{"compound": "amorphous In-Ga-Zn oxide (In:Ga:Zn = 3:2:1)", "system": "O atom (bonded to 2 In, 1 Ga and 1 Zn; 3.56 Å from the defect) at interstitial H (charge -1; as a hydroxyl; nearest metals Ga at 2.3 Å, Zn at 2.5 Å, Ga at 2.6 Å, In at 2.8 Å and In at 2.8 Å)", "method": "HSE06 on r2SCAN geometries", "remark": "such values missed their lab check; a learned potential made the glass; metals trap two of the electrons, and in HSE06 such forms are almost never as stable as charge +1; includes a lasting rearrangement of the glass", "oxygen-17 quadrupolar coupling C_Q [MHz]": -1.71}
{"compound": "(109)[010] symmetric tilt GB in C11b-structure WSi2", "method": "PBEsol + Landauer transport", "remark": "the same calculation in r2SCAN missed its lab check on pure metals' clean boundaries; sensitive to the cell, as the crystal has few channels", "specific resistance [fΩ m²]": 6.33, "R̄ [%]": 50.5, "G/A (Landauer) [×10¹⁵ S/m²]": 0.07985}
{"compound": "bare Co(0001)", "system": "reaction Hf(NMe2)4 → C8H23HfN4* + H* (by C-H scission; Hf(NMe2)4 = tetrakis(dimethylamido)hafnium) at a full inhibitor layer of acetylacetone (enol) (bound by Hacac → C5H7O2* + ½ H2; 2.7 per nm²), less one molecule per cell,, 1.47 nm² cell", "method": "r2SCAN+rVV10", "remark": "not checked against measurements", "TS energy relative to separated reactants [eV]": -0.20, "transition-state energy relative to the adsorbed state [eV]": 0.53, "reaction energy to the adsorbed products, relative to the separated reactants [eV]": -0.88}
{"compound": "reaction Al(CH3)2* → Al(CH3)* + CH3* on Al/Ni-terminated NiAl(110) precovered with 6.4 CH per nm²", "system": "0.94 nm² cell", "method": "harmonic transition-state theory on RPBE//rev-vdW-DF2", "remark": "the layer has a lower arrangement that the search missed", "log10 of the rate constant of the forward reaction in s⁻¹ at 200 °C": 7.5, "log10 of the rate constant of the forward reaction in s⁻¹ at 300 °C": 8.4, "log10 of the rate constant of the forward reaction in s⁻¹ at 400 °C": 8.9}
{"compound": "diffusion of Sb along the fcc Cu Σ5 (310)[001] symmetric tilt GB", "method": "GGA-PBEsol", "remark": "the same calculation in r2SCAN missed its lab check; may depend on the cell's width", "activation energy in the easiest direction minus the bulk value [eV]": -0.33, "Q_gb,min − Q_bulk + E_seg [eV]": -1.36}
{"compound": "non-crystalline In–Ga–Zn oxide with [In]:[Ga]:[Zn] = 4:2:3", "system": "O atom (bonded to 2 In and 2 Zn; 3.65 Å from the defect) at an O vacancy holding two H (charge +2; as one H on metal and a hydroxyl; the missing O was bonded to 2 In and 2 Ga; nearest metals Ga at 1.8 Å, Ga at 2.2 Å, In at 2.4 Å, In at 2.5 Å and Zn at 3.5 Å)", "method": "r²SCAN", "remark": "such values missed their lab check; a learned potential made the glass", "oxygen-17 quadrupolar coupling C_Q [MHz]": -1.91, "asymmetry parameter η of the electric field gradient tensor": 0.41}
{"compound": "decomposition PF3* → PF2* + F* over Ni-terminated δ-Ni2Si(100), indexed with b < a < c", "method": "r2SCAN+rVV10//rev-vdW-DF2", "remark": "the same calculation in rev-vdW-DF2 missed its lab check", "activation energy (E_a) relative to the adsorbed reactant state [eV]": 1.28, "TS energy vs. gas-phase reactant [eV]": -0.70}
{"compound": "non-crystalline In–Ga–Zn oxide with [In]:[Ga]:[Zn] = 3:1:2", "system": "O atom (neighbours Ga at 1.79 Å (which has 4 O), Zn at 1.94 Å (4 O), Zn at 2.05 Å (4 O)), defect-free, quenched sample 4, 1 eV broadening, energy scale calibrated to ZnO's measured peak", "method": "r2SCAN with a full core hole", "remark": "not checked against measurements; a learned potential made the glass", "σ_peak (O K-edge absorption, 1st of 2 peaks) [Mb]": 1.05, "cross section at the 2nd of 2 maxima in the O K-edge NEXAFS [Mb]": 0.93}
{"compound": "gas-phase silylation Rh(acac)3 + SiH4 → Rh(SiH3)(acac)2 + Hacac", "system": "Hacac: acetylacetone (enol), acac: acetylacetonate", "method": "ωB97X-D3(BJ)", "entropy of the singlet transition state relative to the separated reactants at 298 K and 1 bar [J/(mol K)]": -132.3, "vibrational zero-point component of Δ‡H on the singlet PES referenced to the separated reactants [kJ/mol]": -1.1}
{"compound": "gas-phase dissociative ionization e⁻ + CoMe(CO) → Co(CO) + CH3⁺ + 2 e⁻", "method": "r2SCAN-D4//ωB97X-D3(BJ)", "remark": "not checked against measurements", "thermochemical onset at 0 K [eV]": 12.77}
{"compound": "reaction CH2NH2* → CH2* + NH2* on Mo/Si-terminated tetragonal MoSi2(110)", "method": "harmonic transition-state theory on rev-vdW-DF2", "remark": "this method missed its lab check on barriers", "log10 of the rate constant of the forward reaction in s⁻¹ at 200 °C": 1.9, "log10 of the rate constant of the forward reaction in s⁻¹ at 300 °C": 4.0, "log10 of the rate constant of the forward reaction in s⁻¹ at 400 °C": 5.4, "log10(k_rev/s⁻¹) at 300 °C, per site at unit coverages": -3.0}
{"compound": "interstitial H atom in a symmetric Ru(0001)/amorphous Al2O3/Ru(0001) structure", "system": "1.1 Å from the electrode's outer plane at interface 1, 10.5×10¹³ per cm²", "method": "GGA-PBEsol", "remark": "one site in one model; only its sign was checked against measurements", "ΔSBH for electrons (positive = increase in effective work function) [eV]": 0.00}
{"compound": "gaseous ZnMe2(NCMe)⁻", "system": "doublet, anion of: (acetonitrile)dimethylzinc", "method": "ωB97X-D3(BJ)", "remark": "the ion is at best metastable", "Zn–C distance (center to ligand) [angstrom]": 2.023, "Zn–N separation [angstrom]": 1.996, "θ_C-Zn-C [degrees]": 136, "angle C-Zn-N [degrees]": 112}
{"compound": "amorphous InZnO_x (In/Zn = 1/3)", "system": "In atom (bonded to 5 O; 2.57 Å from the defect) at an O vacancy (charge +2; the missing O was bonded to 2 In and 2 Zn; nearest metals Zn at 1.8 Å, Zn at 2.4 Å, In at 2.6 Å, Zn at 2.6 Å and In at 2.7 Å)", "method": "HSE06 on r2SCAN geometries", "remark": "such values missed their lab check, which had only other elements; a learned potential made the glass; the sign means little, as η is near 1", "indium-115 quadrupolar coupling C_Q [MHz]": 126}
{"compound": "gas-phase dissociation CH2=CF⁺ → CF⁺ + CH2", "system": "parent molecule: 1-fluorovinyl radical", "method": "ωB97M-V//ωB97X-D3(BJ)", "remark": "not checked against measurements", "0 K dissociation energy [eV]": 5.78}
{"compound": "Co2YB2", "space_group": "I4/mmm, No. 139", "method": "r²SCAN", "remark": "not checked against measurements", "electron-phonon coupling constant λ": 0.230, "transport electron-phonon coupling constant λ_tr along a": 0.230, "transport EPC constant λ_tr (c axis)": 0.257, "ω_log [meV]": 32.4}
{"compound": "low-density non-crystalline InGaZnO4 (mass density 4.75 g/cm³)", "system": "O atom (neighbours Ga at 1.76 Å (which has 4 O), Zn at 1.96 Å (3 O), Zn at 1.97 Å (3 O); 2.61 Å from the defect) at an O vacancy holding two H (charge 0; as two H on metals; the missing O was bonded to 1 In and 3 Zn; nearest metals Zn at 1.9 Å, In at 2.0 Å, Zn at 2.1 Å, Zn at 2.9 Å and Zn at 3.1 Å)", "method": "HSE06 on r2SCAN geometries", "remark": "such values missed their lab check; a learned potential made the glass", "oxygen-17 quadrupolar coupling C_Q [MHz]": -3.63, "asymmetry parameter η of the electric field gradient tensor": 0.48}
{"compound": "rhodium metal", "space_group": "Fm-3m, No. 225", "system": "substitutional Sc impurity", "method": "PBEsol + defect scattering theory", "Δρ_0/c in the dilute limit [μΩ cm per at.%]": 2.82}
{"compound": "clean Mo(110)", "system": "reaction Si(OH)(OtBu)3 → Si(OtBu)3* + OH* (Si(OH)(OtBu)3 = tris(tert-butoxy)(hydroxy)silane), 1.12 nm² cell, gas at 10 Pa", "method": "transition-state theory on optB88-vdW//r2SCAN+rVV10", "remark": "r2SCAN+rVV10 missed its lab check on sticking probabilities; crowded by its periodic images; the adsorbed molecule has a nearly broken bond; the product can fall back, so it assumes a further step that takes 1 s", "log10(net TOF / s⁻¹) at 150 °C, without competing reactions": 4.2, "log10(net TOF / s⁻¹) at 250 °C, without competing reactions": 4.2, "log10(net TOF / s⁻¹) at 350 °C, without competing reactions": 4.0, "log10(net TOF / s⁻¹) at 450 °C, without competing reactions": 1.7}
{"compound": "cubic diamond (carbon)", "system": "O interstitial migration, path: the lowest for long-range travel, charge 0", "method": "GGA-PBEsol", "diffusion barrier [eV]": 2.88}
{"compound": "2H-tungsten diselenide", "system": "tungsten divacancy (Va_W–Va_W), 2H polytype, at the measured lattice, charge 0", "method": "r²SCAN", "mean QTAIM charge q(Se) of 2 atoms 3.5 Å from the centre of the defect [e]": -0.50, "mean QTAIM charge q(Se) of 2 atoms 3.8 Å from the centre of the defect [e]": -0.51, "Bader atomic charge at a single Se site (distance to defect centre: 3.9 Å) [e]": -0.49, "Bader atomic charge at a single W site (distance to defect centre: 4.0 Å) [e]": 1.14, "Bader atomic charge at a single Se site (distance to defect centre: 4.2 Å) [e]": -0.39, "mean QTAIM charge q(W) of 2 atoms 4.8 Å from the centre of the defect [e]": 1.17}
{"compound": "NiSi2", "space_group": "Fm-3m", "system": "free-standing 2.18 nm thick (111) film, 21 atomic layers, both faces Si-terminated and cut 0.78 Å above the next Ni layer", "method": "r²SCAN", "remark": "not checked against measurements", "E − E_bulk per atom at 0 K [eV atom⁻¹]": 0.086, "excess energy per unit nominal surface area at 0 K [J/m^2]": 1.15}
{"compound": "HfO2 (polar orthorhombic Pca2₁) doped with Sr on 3.12% of the cation sublattice and charge-balanced by vacancies on 1.56% of O sites", "system": "(001) film at -2% biaxial strain, one quasi-random Hf31SrO63 cell, uniform polarization reversal through the tetragonal structure", "method": "LDA", "remark": "not checked against measurements; the tetragonal structure is distorted", "ΔE_sw (switching barrier) [meV per formula unit]": 68.7, "energy difference between the reversed and initial states at fixed dopant positions [meV per formula unit]": 35.1, "P_s = ΔP/2 along the c axis [μC cm⁻²]": 56.6}
{"compound": "ZnO (P63mc) with Ti on 2.78% of the Zn sites (1.2×10²¹ cm⁻³)", "system": "periodic array of neutral dopants, at the undoped r2SCAN lattice, no spin-orbit coupling", "method": "HSE06 on r2SCAN geometries", "remark": "not checked against measurements", "mean energy of the lowest minority-spin Ti d level in the conduction band (above the valence band edge) [eV]": 4.37, "bottom of the lowest minority-spin Ti d level in the conduction band (above the valence band edge) [eV]": 4.35, "top of the lowest minority-spin Ti d level in the conduction band (above the valence band edge) [eV]": 4.39, "filling of the lowest minority-spin Ti d level in the conduction band [%]": 0.0, "share on Ti of the lowest minority-spin Ti d level in the conduction band [%]": 83}
{"compound": "a 5-atom Cu cluster on bare β-Mo2N(001)", "system": "lowest form found, unreacted with the surface", "method": "GGA-PBEsol", "remark": "the same calculation in r2SCAN+rVV10 missed its lab check", "energy gain per atom on clustering of isolated adatoms (positive if clustering is favourable) [eV]": 0.12, "adatom detachment energy (one atom, final state an isolated adatom) [eV]": 0.38, "E/atom above the bulk metal [eV]": 0.33, "binding energy per atom relative to free atoms (positive = bound) [eV]": 3.75, "energy to split into supported clusters of 3 and 2 atoms [eV]": 1.12}
{"compound": "diffusion of the As interstitial or interstitialcy along the Σ7 (321)[-111] symmetric tilt grain boundary in diamond-cubic Si", "system": "charge 0", "method": "GGA-PBEsol", "remark": "not checked against measurements", "E_seg vs. the same defect in bulk Si (negative = bound) [eV]": -2.83}
{"compound": "W substituting for Al at the Σ5 (310)[001] symmetric tilt grain boundary in L1_2-Al3Sc", "system": "substituting for Al 1.9 Å from the boundary plane, one solute atom per 1.06 nm²", "method": "r²SCAN", "remark": "not checked against measurements", "solute segregation energy, referenced to a substitutional site in bulk Al3Sc (negative values favour segregation) [eV]": -0.42}
{"compound": "an intermediate of the gas-phase silylation Rh(C2H4)2(acac) + SiH4 → Rh(C2H4)2(SiH3) + Hacac", "system": "singlet, whose only reacting bonds are the old Rh-O and the new Rh-Si; Hacac: acetylacetone (enol), acac: acetylacetonate", "method": "ωB97X-D3(BJ)", "r(H–O) for the bond made in the reaction [angstrom]": 2.45, "MBO(H–O) for the bond formed during the reaction": 0.00}
{"compound": "decomposition of adsorbed Al(Me-amd)(C2H5)2 to surface-bound Al(Me-amd)(C2H5) and C2H5 fragments over Al/Rh-terminated RhAl(110)", "system": "Me-amd: N,N'-dimethylacetamidinate", "method": "RPBE//rev-vdW-DF2", "remark": "the top lies below the separated reactants or products", "TS energy vs. gas-phase reactant [eV]": 0.40}
{"compound": "InAs (F-43m) with Zn on 1.56% of the In sites (2.8×10²⁰ cm⁻³)", "system": "periodic array of neutral dopants, at the undoped r2SCAN+rVV10 lattice, no spin-orbit coupling", "method": "TASK on r2SCAN geometries", "remark": "the same calculation in HSE06 missed its lab check", "calculated bandgap shift upon doping, measured between the host-like band edges [eV]": -0.004}
{"compound": "gas-phase dissociation AsCl2(OtBu) → AsCl(OtBu) + Cl", "method": "ωB97M-V//ωB97X-D3(BJ)", "remark": "not checked against measurements", "bond dissociation energy D_0 [eV]": 3.31}
{"compound": "the gas-phase reaction AlMe2(CF3) → AlMe(CF3) + Me", "method": "a collision-limit estimate on r2SCAN-D4//PBE0-D3(BJ)", "remark": "not checked against measurements", "maximum possible log10 k∞ at 200 °C, k∞ in s⁻¹": -18.0, "maximum possible log10 k∞ at 300 °C, k∞ in s⁻¹": -11.8, "maximum possible log10 k∞ at 400 °C, k∞ in s⁻¹": -7.4}